Crystal & Case & Method & Remark & Result \\
\hline
substitutional N at the O site in amorphous InGaZnO₄ quenched at 270 K/ps & mean over sites, Fermi level at the conduction band minimum, against ½N2 and ½O2 & r²SCAN & a learned potential made the glass; not checked against measurements, and a related check on crystals missed & energy required to form the defect in charge state +1 5.39 eV; energy required to form the defect in charge state -1 4.06 eV \\
Ni(dmap)2 adsorbed on Ni/Si-terminated NiSi(111) & dmap: 1-dimethylamino-2-propoxide & optB88-vdW//rev-vdW-DF2 & the same calculation in rev-vdW-DF2 missed its lab check on binding energies; some starts fell apart, so it may be short-lived & adsorption free energy in the harmonic approximation at 200 °C and 10 Pa -1.34 eV; adsorption free energy in the harmonic approximation at 300 °C and 10 Pa -1.05 eV; adsorption free energy in the harmonic approximation at 400 °C and 10 Pa -0.76 eV \\